{"formula": "FeMoAl", "sg": "P-3m1", "xc": "r²SCAN", "remark": "not the ground state", "formation energy [eV per atom]": -0.07}
{"formula": "Zn5S4Te", "sg": "#156", "case": "uniaxial [1-100] strain of -3%, laterally clamped", "xc": "HSE06", "remark": "without LO-TO splitting", "maximum zone-center phonon frequency (no LO-TO splitting) [cm^-1]": 349}
{"formula": "LaAg3Zn2", "sg": "#191", "xc": "vdW-DF-cx", "DOS near E_F (about ±0.2 eV) [states/eV per atom]": 0.566}
{"formula": "CrB", "sg": "#63", "case": "+3.6% shear, axes [100] and [010]", "xc": "HSE06", "lowest Γ-point phonon frequency excluding acoustic modes (imaginary reported as negative) [cm^-1]": 277.3}